First-principles data

compound & method & work of separation W$_{sep}$ [J/m²] & smallest cross-interface atomic separation [Å] & interface dipole [eV] \\
\hline
GaAs(100) [F$\bar{4}$3m] with a RbErO$_{2}$(0001) [R$\bar{3}$m] overlayer, coincidence cell 2 & r2SCAN+rVV10 & 0.316 & 3.70 & -2.41 \\
Ge$_{2}$As$_{2}$Te$_{5}$(0001) [P$\bar{3}$m1] with a LaOCl(001) [P4/nmm] overlayer & r2SCAN+rVV10 & 0.219 & 3.47 & 0.0392 \\